Formula	Symmetry	Case	Functional	Theoretical bandgap energy [eV]	experiment
(11-20) C40 vanadium disilicide surface	P6222, no. 180	9.8 Å slab	HSE06 hybrid DFT	0.00	bulk VSi2 (P6222): band gap = 0 eV (a metal, no gap)
(001) Sr2Pt2Al3 surface	C2/m, no. 12	19.4 Å slab	DFT (PBEsol)	0.00	-
(110) AgAsO3 surface	C2/m, no. 12	8.2 Å slab	HSE06 hybrid DFT	2.94	-
(100) BaAg2Ge2 surface	I4/mmm, no. 139	4.6 Å slab	HSE06 hybrid DFT	0.00	-
(100) Y2Pt2Bi surface	P4/mbm, no. 127	11.8 Å slab	HSE03+SOC	0.00	-
(100) MgCd2S2Se surface	Imm2, no. 44	4.1 Å slab	HSE06 hybrid DFT	3.32	-
NaLiRa2Ag2As4	C222, no. 21	-	HSE06 hybrid DFT	0.00	-
(110) WMo9 surface	P4/mmm, no. 123	6.6 Å slab	HSE12	0.00	-
Hf2TaSe3Te3	Cm, no. 8	2D sheet, 2 ML	HISS	0.00	-
Pt4Cu3	I4/mmm, no. 139	-	DFT (PBEsol)	0.00	-
(0001) Sc4Pd2Ag surface	R-3m, no. 166	14.8 Å slab	r2SCAN+rVV10	0.00	-
MgCN2 (magnesium cyanamide)	P63/mmc, no. 194	(11-20)-oriented surface, 6.5 Å slab	HSE06 hybrid DFT	4.60	-
TaCrAlC	-	(10-10) slab, approximately 8 Å thick, indexed in the ordered unit cell, with Si on the outermost Al sites	DFT (PBEsol)	0.00	-
Sr2Ti2AsSbOF2	I4mm	(100) surface, 4.0 Å film	HSE06 hybrid DFT	0.48	-
Cd6S2Se3Te	P31m, no. 157	-	HSE12s	1.81	-
(10-10) PtAs surface	P63/mmc, no. 194	6.7 Å slab	HISS	0.00	-